PET-OMAD-S (machine-learned potential) run on monoclinic Ca6 S4 Se1 Te1 (space group C2, #5) finished: G_VRH = 34.92 GPa, Hill-averaged Young's modulus = 86.04 GPa, highest Gamma-point phonon wavenumber of the calculated cell = 267.4 cm^-1, Ca₆SeTe₅–Ca₆SeS₅ mixing energy (C2/m endmembers as reference) = 28.94 meV per atom, νH = 0.232, polycrystalline longitudinal elastic wave velocity vl = 5.521 km s⁻¹
N12 run on monoclinic Cd1 Hg1 Se1 Te1 (space group Pm, #6) finished: G_VRH = 14.59 GPa, Hill-averaged Young's modulus = 39.21 GPa, νH = 0.344, polycrystalline longitudinal elastic wave velocity vl = 3.014 km s⁻¹, polycrystalline shear wave velocity = 1.471 km s⁻¹, θD^el = 155.0 K
PET-MAD-S 1.6 (machine-learned potential) run on monoclinic Ge1 Pb3 Si4 (space group Pm, #6) finished: G_VRH = 23.39 GPa, Hill-averaged Young's modulus = 61.52 GPa, highest Gamma-point phonon wavenumber of the calculated cell = 439.6 cm^-1, Pb₃Ge₅–Pb₃Si₅ mixing energy (Pmm2 endmembers as reference) = 9.647 meV per atom, νH = 0.315, polycrystalline longitudinal elastic wave velocity vl = 3.772 km s⁻¹
Stillinger-Weber (force field) run on Cd2Zn3S2Te3 (space group R3m) finished: G_VRH = 27.77 GPa, Hill-averaged Young's modulus = 72.80 GPa, C11 = 106.6 GPa, C12 = 48.12 GPa, C13 = 40.94 GPa, C33 = 104.3 GPa